{"compound": "monoclinic LiTa₁₁Si₂₄", "space_group": "C2", "system": "element: Li", "method": "r2SCAN, harmonic", "root-mean-square displacement of Li along one axis at 298 K by r2SCAN [Å]": 0.106}